DFT results

gaseous SiF4(CO)
functional: PBE0-D3(BJ)
Si-F bond length (central atom to ligand): 1.561 Å
Si-C bond length (central atom to ligand): 3.421 Å
IAO atomic charge at the Si centre: 2.15 e
atoms-in-molecules (AIM) charge of the central Si atom: 3.35 e

gaseous SiF3(NEtMe), name: (ethylmethylamino)trifluorosilane
functional: ωB97X-D3(BJ)
Si–F distance (center to ligand): 1.583 Å
distance between Si and N: 1.673 Å
F-Si-F bond angle (min.): 105 deg
θ_max(F–Si–F): 109 deg
smallest angle between Si–F and Si–N bonds at the same Si atom: 110 deg
max. bond angle F-Si-N: 116 deg

transition state for the gas-phase protolysis reaction SiF₄ + N₂H₄ → SiF₃NHNH₂ + HF, singlet path
functional: ωB97X-D3(BJ)
breaking Si–F bond length: 2.12 Å
Mayer bond order of the breaking Si–F bond: 0.42
breaking H–N bond length: 1.30 Å
Mayer bond order of the breaking H–N bond: 0.45
Si···N separation in the nascent bond: 1.80 Å
MBO(Si···N) for the bond being formed: 1.02

the transition state of the gas-phase ligand exchange NbF5 + SiH2Cl2 → NbHF4 + SiHCl2F, singlet path
functional: ωB97X-D3(BJ)
Si···F separation in the nascent bond: 1.81 Å
MBO(Si···F) for the bond being formed: 0.61

transition state for gas-phase ligand exchange between TaF₅ and SiH(CH₃)₃ to give TaHF₄ and SiF(CH₃)₃, singlet path
functional: ωB97X-D3(BJ)
Si···F separation in the nascent bond: 1.97 Å
MBO(Si···F) for the bond being formed: 0.43

first transition state in the aqueous cleavage of the Si-F bond of Si(OSiH3)3-F (a cluster model of fluorinated SiO2) by water (helped by F⁻), 3 further explicit waters, etchant at 1 mol/L, associative path; at this point: Si-O forms
functional: B3LYP-D4/C-PCM
interatomic distance r(Si-F) for the bond to the departing group: 1.653 Å
imag. freq. (abs. value): 138 cm-1
interatomic distance r(Si-O) for the developing bond: 2.314 Å
forming bond–leaving group bond angle: 180 deg

the transition state of the gas-phase reaction HF + cyclo[OSiH2OSiH2OSiH2OSiH2] → HOSiH2OSiH2OSiH2OSiH2F, singlet path; second reactant: a molecular model of a siloxane ring of four Si; surface modeled: silica
functional: ωB97X-D3(BJ)
Si···F separation in the nascent bond: 1.94 Å
MBO(Si···F) for the bond being formed: 0.57

product adduct of MoHF₅ and SiF(NH₂)₃ resulting from the gas-phase reaction between MoF₆ and SiH(NH₂)₃, singlet; second reactant: a molecular model of a hydride on nitride; surface modeled: silicon nitride
functional: ωB97X-D3(BJ)
distance between the Si and F atoms that become bonded in the reaction: 1.60 Å
Mayer bond order of the Si–F bond formed in the reaction: 1.14

the transition state of the gas-phase ligand exchange SiF4 + Al(CH3)2Cl → SiClF3 + Al(CH3)2F, singlet path, step 2 of 2
functional: ωB97X-D3(BJ)
Si-F bond length (bond that breaks during the reaction): 2.37 Å
Mayer bond order for the silicon–fluorine bond that undergoes cleavage in the reaction: 0.19
Al-Cl bond length (bond that breaks during the reaction): 2.55 Å
Mayer bond order for the aluminum–chlorine bond that undergoes cleavage in the reaction: 0.30
distance between the Si and Cl atoms that become bonded in the reaction: 2.07 Å
Mayer bond order of the Si–Cl bond formed in the reaction: 1.03

gaseous SiF4(SMe2)
functional: PBE0-D3(BJ)
Si-F bond length (central atom to ligand): 1.563 Å
Si-S bond length (central atom to ligand): 3.284 Å
IAO atomic charge at the Si centre: 2.12 e
atoms-in-molecules (AIM) charge of the central Si atom: 3.34 e

the reactant complex of the gas-phase reaction MoOF4 + SiCl(OSiH3)3 → MoOClF3 + SiF(OSiH3)3, singlet; second reactant: a molecular model of a chloride; surface modeled: silica
functional: ωB97X-D3(BJ)
distance between the Si and F atoms that become bonded in the reaction: 3.09 Å
Mayer bond order of the Si–F bond formed in the reaction: 0.00

gaseous SiF2Cl2, name: dichlorodifluorosilane
functional: ωB97X-D3(BJ)
Si–F distance (center to ligand): 1.575 Å
Si–Cl distance (center to ligand): 2.006 Å
Cl–Si–Cl valence angle: 112 deg
chlorine–silicon–fluorine angle: 109 deg
F–Si–F valence angle: 108 deg